Simulation summary

With rev-vdW-DF2, we obtain for Ir(EtCp)(chd) adsorbed on Ir(111) precovered with 7.4 O per nm² (1.61 nm² cell, chd: 1,3-cyclohexadiene) (remark: this method missed its lab check on clean surfaces; includes a transfer of charge that depends on the cell, and is probably overstated; an adsorbed state may be short-lived) a surface binding energy of the adsorbate, Eb (negative if bound) of -1.19 eV. With HSE, we obtain for vacant O site near the junction of GeO2 with the (001) surface of Ge (d = 4.9 Å from interface 2 into a-GeO2, local coordination 2 × Ge) (remark: one site in one model; one charge is only metastable; not converged with the cell's size; this method missed its lab check; includes rebonding) a mass-weighted structural difference between the equilibrium geometries in charge states +2 and +1 of 11.7 amu^½ Å. Calculations on the gas-phase dissociative ionization e⁻ + TeH(NEtMe) → Te(NEtMe)⁺ + H + 2 e⁻ with B2GP-PLYP-D3(BJ)//ωB97X-D3(BJ) (remark: not checked against measurements; a ground state's spin is unsure) yield a 0 K thermochemical threshold energy of 9.71 eV. Calculations on InZr2C MAX phase (space group #194) (r2SCAN-optimized geometry) with GGA-PBEsol yield a ⟨vF⟩ of 6.01 ×10⁵ m/s. With HSE06 on r2SCAN+rVV10 geometries, we obtain for orthorhombic Pca2_1 HfO2 with Al and Sc on 3.12% and 3.12% of the cation sites and compensating V_O on 1.56% of the O sites (cell relaxed to zero stress, single Hf30AlScO63 SQS, all units switched together through Pbcm, oxygen penetrating the cation planes) a calculated E_gap (at the transition state) of 4.98 eV. With PBE0-D3(BJ)//ωB97X-D3(BJ), we obtain for the gas-phase dissociative ionization e⁻ + GeH(OMe)2 → Ge(OMe)2⁺ (rearranged) + H + 2 e⁻ (remark: not checked against measurements) a 0 K thermochemical threshold energy of 9.91 eV. Calculations on the dissociation of gaseous Ag(CO) into Ag and CO with CCSD(T)//ωB97X-D3(BJ) (remark: not checked against measurements) yield a bond dissociation energy D_0 of 0.02 eV. Calculations on N on C's site in C (space group Fd-3m) with G0W0@r2SCAN + r2SCAN relaxation energies (remark: the host's gap may be too narrow; not converged with the cell's size; not checked against measurements) yield a (+/0) level relative to the valence band maximum of 3.84 eV and a (0/−) level relative to the valence band maximum of 4.97 eV. Measurements on C (diamond, Fd-3m) find a defect level below the conduction band of 1.7 eV (for N, donor, deep level). Calculations on MoCl5 adsorbed on a full inhibitor layer of butanethiol (bound by BuSH → C4H9* + S* + ½ H2; 2.7 per nm²), less one molecule per cell, on pristine W(110) (1.48 nm² of surface per supercell) with transition-state theory on r2SCAN+rVV10 (remark: not checked against measurements; with estimated vibrations) yield an activation energy of non-dissociative desorption at 400 °C (Arrhenius) of 5.58 eV, a log10 of the frequency factor for molecular desorption in s⁻¹ at 400 °C of 18.7, a decadic logarithm of the molecular desorption rate constant in s⁻¹ at 250 °C of -35.1, a decadic logarithm of the molecular desorption rate constant in s⁻¹ at 400 °C of -23.1 and a decadic logarithm of the molecular desorption rate constant in s⁻¹ at 550 °C of -15.5. Calculations on an H atom (neighbours Zn at 1.59 Å (which has 3 O), Zn at 1.65 Å (4 O); nearest O at 2.34 and 2.52 Å) at interstitial H (charge -1; as H on metal; nearest metals Zn at 1.6 Å, Zn at 1.7 Å, In at 2.9 Å, In at 3.1 Å and Zn at 3.3 Å) in amorphous InGaZnO_x (In/Ga/Zn molar ratio 2/1/3) with r²SCAN (remark: such values missed their lab check, which had only other elements; a learned potential made the glass; usually not the lowest form at this charge) yield a ²H NMR quadrupolar coupling parameter C_Q of 0.076 MHz and a quadrupole asymmetry parameter η of 0.38. Calculations on SiHCl adspecies on the Si termination of NbSi2(10-12) with r2SCAN+rVV10//rev-vdW-DF2 (remark: the same calculation in rev-vdW-DF2 missed its lab check) yield a formation energy E_f with respect to gaseous SiH4, HCl and H2 of -1.72 eV. Calculations on gaseous SiF3O (name: trifluorosiloxy radical) with ωB97M-V without VV10//ωB97X-D3(BJ) (remark: not checked against measurements) yield an isotropic static electronic polarizability of 3.81 Å³. With r2SCAN on HSE06 geometries, we obtain for C on Al's site next to interstitial O in α-Al2O3 (space group R-3c) (charge +2, spin 1/2, about C1 symmetry, nucleus: C with 4 O at 1.37 to 1.41 Å, part of the defect, 2.83 Å from the atom with the most spin) (remark: in a test radical the isotropic part was over 25% off the all-electron value) a ¹³C isotropic hyperfine parameter a_iso of -3.92 MHz and a b(¹³C) (where A∥ = a + 2b) of 1.03 MHz. With r2SCAN+rVV10, we obtain for (Be, F)-codoped TiO2 in the α-PbO2 structure (1 Be_Ti + 2 F_O in 16 f.u.) (relaxed to zero stress, lowest-energy configuration sampled, SG P1) (remark: not checked against measurements; the α-PbO2-type cell is partly reconstructed; the α-PbO2-type cell's phonons weren't tested) a shortest crystallographic axis length of 4.534 Å, an intermediate unit-cell dimension of 4.886 Å, a max(a, b, c) of 5.505 Å, a V_cell/Z of 30.49 Å³ and a maximum deviation of the atoms from their ideal crystallographic positions of 1.24 Å. With HSE, we obtain for a Pt-on-Al substitution (Pt_Al) in wurtzite aluminum nitride (space group #186) (neutral defect with 3 unpaired electrons) a distance between Pt and its 3 nearest N neighbours of 2.08 Å, a longitudinal force constant ΦL(Pt–N) for the 3 N atoms nearest to Pt of 7.7 eV/Å², a separation between platinum and its 4th closest neighboring nitrogen atom of 2.10 Å and a Pt–N stretching force constant for the 4th nearest N atom of 7.0 eV/Å². With optB88-vdW//r2SCAN+rVV10, we obtain for the reaction MoF6 → MoF5* + F* (with one of the surface's O pulled off it and onto the Mo in the product's settled form) on amorphous HfO2 with 6.7 F per nm² (1.19 nm² cell) (remark: not checked against measurements; one patch of a glass that a learned potential made; the slab has a lower form) a ΔE_rxn (separated reactants → adsorbed products, surface annealed) of -2.11 eV. With r2SCAN+rVV10, we obtain for a surface Si atom (bonded to 2 Si and 2 Ti, and to N of the adsorbate; 0.2 Å above the adsorbate-free surface's top heavy atom) beside intact adsorbed N2 on bare C54-TiSi2(001) (coverage 0.64 per nm²) (remark: the thin slab distorts; the surface is metastable, as it has a lower form; a bond of the surface opens) a smallest bonded Si–Si distance of 2.42 Å, a largest bonded Si–Si distance of 2.46 Å, a shortest Si–Ti bond of 2.49 Å, a maximum bond distance r_max(Si–Ti) of 3.10 Å and a Si–N bond length to the adsorbate of 1.77 Å. Calculations on a Fe-on-Ge substitution (Fe_Ge) in hexagonal germanium dioxide with DD-RSH-CAM (remark: this method missed its lab check on levels) yield a zero-phonon transition energy for electron capture by the q = 0 defect of 5.10 eV, a relaxation energy E_rel (electron capture, initial charge 0) of 1.50 eV, an average phonon energy for electron capture in charge state 0 of 65 meV, a lower bound to the Huang-Rhys S factor for electron capture at a centre in charge state 0 of 23.2, a classical electron capture barrier for charge state 0 of 2.16 eV and an Eem (radiative e⁻ capture, initial charge 0) of 3.60 eV. Calculations on Ga2Ni4La3 (space group #12) (relaxed using the r2SCAN functional, b the shortest axis and a the longest) with r2SCAN + spin-orbit coupling yield a ⟨vF⟩ of 2.98 ×10⁵ m/s. Calculations on an O atom (bonded to 2 In and 2 Zn; 3.29 Å from the defect) at interstitial H (charge -1; as a hydroxyl; nearest metals Ga at 2.4 Å, Zn at 2.5 Å, In at 2.5 Å, Zn at 3.0 Å and In at 3.0 Å) in low-density a-InGaZnO4 model with ρ = 4.75 g·cm⁻³ with r²SCAN (remark: not checked against measurements; a learned potential made the glass; it may ionize in a larger cell; metals trap two of the electrons, and in HSE06 such forms are almost never as stable as charge +1; without the cell's charged background, about 0.2 eV higher per unit of positive charge; with the core hole its sign may differ) yield an initial-state O 1s binding energy relative to the average for oxygen in the defect-free film of -0.30 eV and an O 1s binding energy shift in the initial-state approximation, relative to the same atom without the defect of -0.20 eV. With RPBE, we obtain for the Σ85 (760)[001] symmetric tilt grain boundary in fcc Al (remark: not checked against measurements; may depend on the cell's size) a separation work of 1.58 J m⁻². With HSE06 on r2SCAN geometries, we obtain for a Zn atom (neighbours O at 1.94, 1.96 and 1.98 Å; nearest metal Zn at 2.93 Å; 1.8 Å from the defect) with the most spin in its sphere at an O vacancy (charge +1; the missing O was bonded to 1 In and 3 Zn; nearest metals Zn at 1.8 Å, Zn at 2.0 Å, Zn at 2.4 Å, In at 2.6 Å and Zn at 3.1 Å) in amorphous indium zinc oxide with an atomic In:Zn ratio of 1:3 (remark: not checked against measurements; a learned potential made the glass; it may ionize in a larger cell; the isotropic part lacks core polarization; this form is never the stable one in HSE06) a ⁶⁷Zn Fermi contact coupling constant of 205 MHz, a smallest-magnitude ⁶⁷Zn A-tensor principal component of 196 MHz, a ⁶⁷Zn hyperfine coupling Ayy (intermediate-magnitude principal value) of 198 MHz and a largest-magnitude ⁶⁷Zn A-tensor principal component of 219 MHz. Calculations on the surface reaction NHNH_ads → NHN_ads + H_ads on single-crystal Mo(110) with r2SCAN+rVV10//rev-vdW-DF2 (remark: not checked against measurements) yield an energy change of the surface reaction, each species adsorbed on its own of -0.55 eV. Calculations on Ca-Hf co-doped h-BN-like AlN (16.7% Ca, 16.7% Hf of cation sites), constrained to be planar (fully relaxed Al32Ca8Hf8N48 supercell, one special quasi-random structure) with r²SCAN (remark: not checked against measurements) yield an a lattice parameter of 3.482 Å and a c of 4.402 Å.